Calculated properties

rocksalt SrO/BaO (111) superlattice, repeat unit of 1 + 1 cation layers, cell fully relaxed in R-3m, pseudocubic a, b, c from shortest to longest
functional: PBEsol
remark: not checked against measurements
length of lattice vector a: 5.309 Å
cell length b: 5.309 Å
lattice parameter c: 5.309 Å
V/Z: 37.40 Å3
maximum absolute deviation of the lattice angles α, β, γ from 90°: 0.2 deg

O<sub>2</sub> adsorbed on the Ru(0001) surface with 1.3 preadsorbed EtCp ligands per nm², supercell area of 1.59 nm²
functional: RPBE//rev-vdW-DF2
remark: the same calculation in rev-vdW-DF2 missed its lab check on clean surfaces; an adsorbed state may be short-lived; only a state on top of the layer, and a chemisorbed one may have been missed
adsorption energy ΔE<sub>ads</sub> (exothermic negative): 0.02 eV

amorphous SiBCN with 8% H (modelled as Si28B24N54C8H10), reaction B-C + H2 → B-H + H-C of one molecule with one B-C bond, at one 1.57 Å bond picked as typical, with the attacked B bonded to 2 N and 1 C, and the leaving C to 2 B and 2 Si at angles of 108°, 113° and 114° to the bond
functional: transition-state theory on r2SCAN+rVV10
remark: not checked against measurements; the glass is a bond-switching model; other bonds change too; this glass's gap and easiest reactions may be those of defects; may be several orders of magnitude too high; no tunnelling or back reaction
log10 of the first-order rate constant in s⁻¹ at 25 °C for a molecule adjacent to the bond: -14.0
log10 of the reaction rate per bond in s⁻¹ at 25 °C, in equilibrium with the gas at 1 bar: -28.2

an isolated pair of neutral O and P atoms, lowest electronic state found
functional: scalar-relativistic r2SCAN
highest occupied molecular orbital (HOMO) energy at r = 0.1 Å: -2.64 eV
highest occupied molecular orbital (HOMO) energy at r = 0.125 Å: -2.70 eV
highest occupied molecular orbital (HOMO) energy at r = 0.15 Å: -1.12 eV
highest occupied molecular orbital (HOMO) energy at r = 0.2 Å: -3.41 eV
highest occupied molecular orbital (HOMO) energy at r = 0.25 Å: -4.81 eV
highest occupied molecular orbital (HOMO) energy at r = 0.3 Å: -4.94 eV

Co(CO)(NO) adsorbed on Co(0001)
functional: optB88-vdW//rev-vdW-DF2
remark: the same calculation in rev-vdW-DF2 missed its lab check; a ligand is bound by another atom than usual
formation energy relative to Co(s), CH<sub>4</sub>(g), H<sub>2</sub>O(g), NH<sub>3</sub>(g) and H<sub>2</sub>(g): 3.26 eV

gaseous W(OMe)3⁻, triplet, anion of: trimethoxotungsten
functional: ωB97X-D3(BJ)
center–ligand internuclear distance R(W–O): 1.940 Å
O–W–O angle: 120 deg

lone copper adatom at an A step on Cu(111) whose edge has indium in every second site
functional: RPBE
remark: the same calculation in r2SCAN+rVV10 missed its lab check on metal adatoms; the adatom is metastable, as it's lower once it enters or rearranges the surface; the added element's arrangement is assumed
adatom adsorption energy at the lower step edge, referenced to the isolated atom (negative if bound): -2.804 eV

clean Mo(110), MoO2Cl2 adsorbed on a full inhibitor layer of trimethoxy(propyl)silane (bound by Si(nPr)(OMe)3 → SiC5H13O2* + CH2O* + ½ H2; 2.0 per nm²), 1.54 nm² surface unit cell, gas-phase pressure of 10 Pa
functional: transition-state theory on r2SCAN+rVV10
remark: not checked against measurements; it binds more strongly between the inhibitors; the adsorbed precursor is ionized, so this holds only at about one per cell; with estimated vibrations
lg θ<sub>eq</sub> for molecular adsorption at 400 °C, with no reactions considered: -5.1

amorphous phase of In-Ga-Zn-O with 10:1:1 cation stoichiometry, O atom (bonded to 4 In; 3.87 Å from the defect) at an O vacancy (charge 0; the missing O was bonded to 2 In and 1 Ga; nearest metals In at 1.7 Å, In at 1.8 Å, Ga at 2.2 Å, In at 3.6 Å and Zn at 3.8 Å)
functional: r²SCAN
remark: not checked against measurements; a learned potential made the glass; it may ionize in a larger cell; with the core hole its sign may differ
O 1s BE shift (initial state only) vs. mean O BE of the defect-free film: 0.34 eV
initial-state contribution to the O 1s binding energy shift, referenced to the same atom with no defect present: 0.09 eV

aqueous [Zn(C<sub>4</sub>H<sub>5</sub>NO<sub>4</sub>)(H<sub>2</sub>O)<sub>3</sub>] complex, octahedral, singlet, ligand bound by 1 amine N and 2 carboxyl O; ligand, in any protonation state: L-aspartate
functional: B3LYP-D4/C-PCM with no outer waters
shortest Zn–O(carboxyl) bond length: 2.079 Å
Zn–O(ligand carboxyl) bond length (max.): 2.114 Å
distance from the Zn center to the coordinated amine nitrogen: 2.114 Å
shortest Zn–O<sub>w</sub> bond distance: 2.149 Å
longest Zn–O(H2O) bond: 2.177 Å

gaseous tetrakis(ethylmethylamido)titanium (Ti(NEtMe)4), C atom (bonded to 3 H and N; one of 4 alike), single molecule in vacuum
functional: r2SCAN on r2SCAN+rVV10 geometries
initial-state Bader charge of C (no core hole): 0.41 e
C Bader charge (core-hole state, incl. hole charge): -0.72 e
range of initial-state C 1s core-level shifts among like atoms (max − min): 0.22 eV

F-covered bixbyite In<sub>2</sub>O<sub>3</sub>(111) with 3.4 F atoms per nm², ligand transfer F* + Al(CH3)3 → CH3* + AlF(CH3)2, which hands CH3 to a top In atom (originally bonded to 3 O and 3 F), 1.78 nm² supercell
functional: r2SCAN+rVV10
r(C-In) at the TS, bond formed: 2.62 Å
r(Al-F) at the TS, bond formed: 1.83 Å
aluminum-carbon distance in the transition-state geometry, for the bond that breaks: 2.11 Å
lower bound on ν‡, the imaginary frequency at the saddle point: 71 cm^-1

β-Si<sub>3</sub>N<sub>4</sub> (space group P6<sub>3</sub>/m), phosphorus-carbon pair (PSi–CN), defect charge 0, N site with CN = 3, host d(N–Si) = 1.73–1.74 Å
functional: r²SCAN
remark: such values missed their lab check
Si 2p E<sub>B</sub>(defective) − E<sub>B</sub>(pristine) in the initial-state picture for an atom 3.0 Å from the defect centre: 0.19 eV
N 1s E<sub>B</sub>(defective) − E<sub>B</sub>(pristine) in the initial-state picture for an atom 3.1 Å from the defect centre: -0.18 eV
Si 2p E<sub>B</sub>(defective) − E<sub>B</sub>(pristine) in the initial-state picture for an atom 3.2 Å from the defect centre: 0.19 eV
N 1s E<sub>B</sub>(defective) − E<sub>B</sub>(pristine) in the initial-state picture for an atom 3.3 Å from the defect centre: -0.20 eV
Si 2p E<sub>B</sub>(defective) − E<sub>B</sub>(pristine) in the initial-state picture for an atom 3.5 Å from the defect centre: 0.19 eV
N 1s E<sub>B</sub>(defective) − E<sub>B</sub>(pristine) in the initial-state picture for an atom 3.6 Å from the defect centre: -0.17 eV

a-Al<sub>2</sub>O<sub>3</sub> (7.2 OH/nm²), reaction O-H* + PCl3 → O-PCl2* + HCl, 1.11 nm² surface unit cell, gas-phase pressure of 10 Pa
functional: transition-state theory on ωB97M-V//r2SCAN+rVV10
remark: r2SCAN+rVV10 missed its lab check on sticking probabilities; a lower path may exist; includes a surface proton's move; one patch of a glass that a learned potential made; other bonds change too; the slab has a lower form
Arrhenius activation energy of the reaction from the adsorbed state at 250 °C: 0.90 eV
decadic logarithm of the rate coefficient in s⁻¹ for reaction out of the adsorbed state at 250 °C: 3.3

an adlayer of NH2 on Al-terminated Al3Ta(110), 1.4 nm² cell
functional: optB88-vdW//rev-vdW-DF2
remark: not checked against measurements
average formation energy per adsorbate with respect to NH<sub>3</sub> and H<sub>2</sub> gases, 0.7 adsorbates/nm²: -1.26 eV
average formation energy per adsorbate with respect to NH<sub>3</sub> and H<sub>2</sub> gases, 2.9 adsorbates/nm²: -1.17 eV
average formation energy per adsorbate with respect to NH<sub>3</sub> and H<sub>2</sub> gases, 4.3 adsorbates/nm²: -1.10 eV
average formation energy per adsorbate with respect to NH<sub>3</sub> and H<sub>2</sub> gases, 5.7 adsorbates/nm²: -1.02 eV
average formation energy per adsorbate with respect to NH<sub>3</sub> and H<sub>2</sub> gases, 7.2 adsorbates/nm²: -0.95 eV

W (space group Im-3m), exchange of a solute Hf atom with a neighboring W vacancy, migration path of 2.74 Å, initial-to-final site vector (0.5, 0.5, 0.5) in crystal coordinates
functional: RPBE
remark: not checked against measurements
migration barrier: 1.13 eV